Computed values

Compound & Case & Method & Ballistic conductance per unit area across the (001) plane [×10¹⁵ S/m²] & Ballistic conductance per unit area across the (100) plane [×10¹⁵ S/m²] & Ballistic conductance per unit area across the (010) plane [×10¹⁵ S/m²] & Ballistic conductance per unit area across the (110) plane [×10¹⁵ S/m²] & Ballistic conductance per unit area across the (101) plane [×10¹⁵ S/m²] & Ballistic conductance per unit area across the (011) plane [×10¹⁵ S/m²] \\
\hline
Au3Zn (R2) & r2SCAN-relaxed structure, c < b < a & PBEsol & 0.379 & 0.317 & 0.393 & 0.392 & 0.378 & 0.399 \\